| Compound | System | Functional | Remark | Total electron ionization (EI) cross-section maximum [Å²] | Electron impact energy at maximum σ<sub>ion</sub> [eV] |
|---|---|---|---|---|---|
| gaseous ScEtCl2 | name: dichloro(ethyl)scandium | binary-encounter-Bethe (BEB) theory on Hartree-Fock orbitals with an ωB97M-V threshold | not checked against measurements; Hartree-Fock's electronic state may differ from DFT's | 14.9 | 72 |